First-principles data

1. Si(110) slab with the remaining surface sites capped by H atoms, reaction GeH3SiH3(g) → GeH2SiH3* + H* (dissociative adsorption) at two bonded surface atoms (bare Si and bare Si), 1.25 nm² supercell: rev-vdW-DF2//r2SCAN+rVV10 (remark: not checked against measurements) adsorption energy before reaction (negative if bound) -0.55 eV, reaction energy (from the separated reactants to the product) -2.38 eV
2. the gas-phase dissociative electron attachment e⁻ + SnMe3(NC4H8) → SnMe3⁻ + NC4H8, ligand: pyrrolidino: ωB97M-V//ωB97X-D3(BJ) (remark: not checked against measurements) thermochemical threshold energy at 0 K 1.13 eV
3. Pt2Si (I4/mmm), stoichiometric crystal: RPBE + transition-state theory with r2SCAN vibrations (remark: the same calculation in r2SCAN missed its lab check on diffusion in compounds; a lower path may exist) Arrhenius activation energy at 300 °C of the net-transport (not tracer) diffusivity of Si (along c) 3.34 eV, log10 of the net-transport (not tracer) diffusivity of Si in cm²/s at 100 °C (along c) -45.8, log10 of the net-transport (not tracer) diffusivity of Si in cm²/s at 300 °C (along c) -30.1, log10 of the net-transport (not tracer) diffusivity of Si in cm²/s at 400 °C (along c) -25.7
4. clean copper (111) surface, reaction HfCp(NMe2)3 → C11H22HfN3* + H* (by C-H scission; HfCp(NMe2)3 = (cyclopentadienyl)tris(dimethylamido)hafnium), 0.88 nm² supercell: optB88-vdW//r2SCAN+rVV10 (remark: r2SCAN+rVV10 missed its lab check on barriers; crowded by its periodic images) activation barrier (from the adsorbed state) 0.47 eV
5. wurtzite AlN co-doped with Ga (12.5% of cation sites) and La (12.5% of cation sites), zero stress, one Al₃₆Ga₆La₆N₄₈ special quasirandom structure (SQS): DFT (r2SCAN) (remark: not checked against measurements) lattice constant a 3.222 Å, lattice constant c 5.171 Å
6. single N atom inserted into amorphous TiSi, in one cell, at the most stable site, with nearby atoms Si 1.80, Ti 2.06, Ti 2.07, Ti 2.19, Ti 2.19, Ti 2.35 Å away, without zero-point energy: RPBE on rescaled r2SCAN geometries (remark: not checked against measurements; a learned potential made the glass) solution energy at the most stable site (per atom, from N2 gas) -1.66 eV
7. COH adsorbate on the aluminum-terminated (001) face of θ-CuAl₂: r2SCAN+rVV10//rev-vdW-DF2 (remark: the same calculation in rev-vdW-DF2 missed its lab check) formation energy (against CH4(g), H2O(g) and H2(g)) 2.27 eV
8. gas-phase reaction SbH3 + HF → SbH2F + H2: transition-state theory on CCSD(T)//PBE0-D3(BJ) (remark: not checked against measurements; the barrier from the reactants' complex may be much higher) log10 of the rate per molecule in s⁻¹ under 100 Pa of the co-reactant (200 °C) -13.8, log10 of the rate per molecule in s⁻¹ under 100 Pa of the co-reactant (300 °C) -10.6, log10 of the rate per molecule in s⁻¹ under 100 Pa of the co-reactant (400 °C) -8.4
9. bare RuAl(110), surface Al atom (bonded to 6 Ru and 4 Al, and to W of the adsorbate; 0.1 Å below the adsorbate-free surface's top heavy atom) beside reacted W(CO)6 (split into C4O4W (on Al and Ru) and 2 × CO (on Ru)), coverage 1.00 per nm²: r2SCAN ΔSCF on r2SCAN+rVV10 geometries (remark: its lab check passed, but had no case like this; other products may be lower) core-level Al 2p3/2 binding-energy shift (relative to the substrate's own line) 0.18 eV, initial-state part of the Al 2p3/2 shift (relative to the substrate's own line) 0.32 eV, final-state (screening) part of the Al 2p3/2 shift (relative to the substrate's own line) -0.14 eV
10. (CH₃)₃CN* on Mo(111), surface cell area 1.55 nm²: rev-vdW-DF2 (remark: not checked against measurements) mean formation energy per adsorbate (0.6 per nm², against CH4(g), NH3(g) and H2(g)) 1.44 eV, mean formation energy per adsorbate (1.3 per nm², against CH4(g), NH3(g) and H2(g)) 1.44 eV, mean formation energy per adsorbate (1.9 per nm², against CH4(g), NH3(g) and H2(g)) 1.43 eV, mean formation energy per adsorbate (2.6 per nm², against CH4(g), NH3(g) and H2(g)) 1.49 eV, mean formation energy per adsorbate (3.2 per nm², against CH4(g), NH3(g) and H2(g)) 1.57 eV, mean formation energy per adsorbate (3.9 per nm², against CH4(g), NH3(g) and H2(g)) 1.83 eV
11. zircon-type HfSiO₄, Ga_Hf defect: r2SCAN with HSE06 band edges (remark: this method missed its lab check) highest stable charge 1 e, lowest stable charge -3 e
12. monoclinic HfO₂, Zr_Hf–Oᵢ pair, charge +2, C1 symmetry, atom: the defect's O, with 2 O and 2 Hf as neighbours: DFT (r2SCAN) single-atom (Einstein) wavenumber (stiffest axis, with all other atoms held) 629 cm-1, single-atom (Einstein) wavenumber (middle axis, with all other atoms held) 488 cm-1, single-atom (Einstein) wavenumber (softest axis, with all other atoms held) 347 cm-1
13. the aqueous cleavage of the Si-O bond of Si(OSiH3)2(NH2)-OSiH3 (a cluster model of silicon oxynitride) by HF2⁻, 3 further explicit waters, etchant at 1 mol/L, associative path: LC-ωPBE-D3(BJ)/SMD//B3LYP-D4 (remark: this method missed its lab check; probably overstates the barrier, as another protonated group would leave first) Gibbs energy barrier at 25 °C (largest rise from the reactants or any minimum reached first) 75.5 kJ/mol, log10 of the Eyring rate per bond in s⁻¹ (25 °C, 1 mol/L of etchant) -0.4
14. gas-phase reaction Si(nBu)Cl3 → SiCl3 + nBu: a collision-limit estimate on ωB97M(2)//PBE0-D3(BJ) (remark: not checked against measurements) log10 of an upper bound on the high-pressure rate constant in s⁻¹ (200 °C) -22.8, log10 of an upper bound on the high-pressure rate constant in s⁻¹ (300 °C) -15.2, log10 of an upper bound on the high-pressure rate constant in s⁻¹ (400 °C) -9.9
15. orthorhombic Cu₃Ge (Pmmn, orthorhombic), slip on (010) with slip vector [001], interplanar spacing at the slip plane 2.08 Å, lattice parameters b < c < a: DFT (r2SCAN) slip vector length 4.530 Å
16. monolayer SnSe in the SnS structure, relaxed from an initially polar configuration at a biaxial strain of +4%: HSE06 on r2SCAN+rVV10 geometries (remark: not checked against measurements) calculated band gap 1.93 eV